Relaxed structures from a DFT study of the aqueous cleavage of the Ge-O bond of Ge(OH)3-OGe(OH)3 (a cluster model of GeO2) by acid hydrolysis with H3O⁺; no further explicit waters

They can include metastable forms and fragments. Learned potentials proposed many of the starting structures.

The reactants' complex (2 Ge, 9 H and 8 O atoms, charge +1, singlet), relaxed in B3LYP-D4 in a continuum of water:
19
pbc="F F F"
O 3.119 -1.095 -0.869
Ge 1.494 -1.02 -0.197
O 0.901 -2.668 -0.396
O 1.491 -0.471 1.511
O 0.535 0.21 -1.022
Ge -1.187 0.483 -1.288
O -1.45 1.432 -2.746
O -1.695 1.358 0.195
O -2.13 -0.977 -1.586
O -0.349 1.077 2.335
H 3.616 -0.267 -0.754
H -0.036 -2.764 -0.156
H 1.889 -1.096 2.142
H -1.019 2.303 -2.715
H -2.652 1.514 0.27
H -2.051 -1.631 -0.87
H 0.423 0.451 2.053
H 0.034 1.935 2.597
H -0.932 1.226 1.496

The products' complex (2 Ge, 9 H and 8 O atoms, charge +1, singlet), relaxed in B3LYP-D4 in a continuum of water:
19
pbc="F F F"
O -0.401 -1.267 1.705
Ge 1.203 -0.573 1.385
O 0.955 1.186 1.369
O 2.535 -1.16 2.373
O 1.563 -1.018 -0.311
Ge -1.599 0.629 -1.289
O -0.966 2.056 -0.492
O -2.266 -0.653 -0.307
O -2.717 0.966 -2.584
O -0.095 -0.223 -2.081
H -0.728 -1.094 2.605
H 1.782 1.698 1.343
H 2.388 -1.044 3.328
H -0.279 1.826 0.183
H -1.676 -0.901 0.447
H -2.537 1.802 -3.047
H 0.614 -0.572 -1.407
H 1.859 -1.936 -0.437
H 0.365 0.277 -2.783

An intermediate (2 Ge, 9 H and 8 O atoms, charge +1, singlet), relaxed in B3LYP-D4 in a continuum of water:
19
pbc="F F F"
O -2.254 1.573 0.659
Ge -2.081 -0.161 0.431
O -2.356 -0.821 -1.178
O -3.188 -0.868 1.594
O -0.368 -0.645 0.926
Ge 1.283 -0.028 -0.021
O 0.105 0.7 -1.139
O 1.882 -1.665 -0.318
O 1.905 0.906 1.347
O 2.909 0.618 -1.034
H -1.622 2.067 0.109
H -1.643 -0.526 -1.775
H -3.316 -1.824 1.467
H 0.484 1.279 -1.82
H 1.222 -2.336 -0.077
H 1.253 0.979 2.064
H 3.049 1.583 -1.065
H 3.014 0.286 -1.945
H -0.277 -1.117 1.775
